Simulation summary

Ca3Pt3NiPd2Ge6 in F222 / r2SCAN (remark: doubtful: the cell and its end members may not have kept one structure) / E_mix (ref. CaPtPdGe2 and CaPtNiGe2, both I-4m2) -6.282 meV atom⁻¹